monoclinic AlIn3Se8 (space group Cm) by rVV10 (remark: doubtful: the gap is so narrow that the bands may be crossed or inverted) -> theoretical smallest direct gap 0.106 eV
pyrochlore Sc2Si2O7 (space group Fd-3m), -1% biaxial strain in the (111) plane by PBEsol -> theoretical smallest direct gap 3.924 eV
monoclinic Au2Al2Se3Te (space group C2) by DD-r²SCANH -> theoretical smallest direct gap 2.119 eV
orthorhombic IrAsTe (space group Pmn21) by PBEsol (remark: doubtful: the gap is so narrow that the bands may be crossed or inverted) -> theoretical smallest direct gap 1.108 eV
hexagonal Mg5ZnO6 (space group P-6m2) by mBJ -> theoretical smallest direct gap 4.670 eV
orthorhombic BeHF (space group I212121), -3% equibiaxial strain in (100) by r²SCANh -> theoretical smallest direct gap 8.033 eV
trigonal Cd2Zn4S3Se3 (space group P3m1) by mTASK -> theoretical smallest direct gap 2.405 eV
trigonal SrPb2Te3 (space group P-3m1) by PBE0-1/3 -> theoretical smallest direct gap 2.550 eV
scheelite SrWO4 (space group I41/a), -1.6% [110] uniaxial strain by HSE06 -> theoretical smallest direct gap 6.051 eV
In4GaAsSb4 (space group Imm2), at 4.5 GPa by HSE06 -> theoretical smallest direct gap 0.613 eV
monoclinic Sn2O3 (space group P21/c), biaxially strained by -2.25% in the (001) plane, cell otherwise fixed by PBEsol -> theoretical smallest direct gap 1.495 eV
InGa5P6 (space group P-4m2), on the lattice of InGa5As6 by HSEsol -> theoretical smallest direct gap 1.379 eV